MgZn5O6 (P3m1) (+1.5% uniaxial strain along [1-100]) was studied in PBEsol, where its direction-averaged hole mass m_h (harmonic mean) equals 0.567 m_e, its E_strain equals 0.949 meV/atom and its longitudinal stress in uniaxial tension (+) or compression (−) equals 1.794 GPa.

Within PBE, cubic barium aluminum niobium oxide (Ba2AlNbO6) (Fm-3m) is found to have a direction-averaged hole mass m_h (harmonic mean) of 1.180 m_e, a Hill shear modulus of 99.85 GPa, a VRH-averaged elastic modulus E of 247.6 GPa, a ν_H of 0.240 and a longitudinal acoustic velocity (polycrystalline average) of 6.842 km s⁻¹.

AgLiSO4 (P63) was studied in PBEsol+D3, where its direction-averaged hole mass m_h (harmonic mean) equals 3.304 m_e.

TaNbO5 (Cmcm) (at 4 GPa) was studied in PBE (remark: doubtful), where its direction-averaged hole mass m_h (harmonic mean) equals 1.723 m_e.